[r2SCAN+rVV10] ClF (P21/c): calculated direct band gap = 2.65 eV
[DFT-HSE06] Ra3Sm4O9 (R32) (remark: 4f levels left out): calculated direct band gap = 4.19 eV